Simulation summary

rhombohedral CrHfCN (space group R3m), at a pressure of 5 GPa; PBE; electronic DOS in a window of about ±0.2 eV centered on the Fermi energy: 0.476 states/eV per atom; average vF: 3.222 10⁵ m/s; spin polarization near the Fermi level: 54.91 %; largest on-site spin moment: 2.343 Bohr magnetons
cubic TaBiPb2O6 (space group Fm-3m); PBE; E_f: -1.6 eV/atom